formula  case  functional  remark  Ru 5s share of the extra electron's orbital in the relaxed anion [%]  Ru 4d share of the extra electron's orbital in the relaxed anion [%]  root-mean-square radius of the extra electron's orbital in the relaxed anion [Å]
gaseous RuH(CO)  name: carbonylhydridoruthenium  ωB97M-V//ωB97X-D3(BJ)  a ground state's spin is unsure  52  45  1.8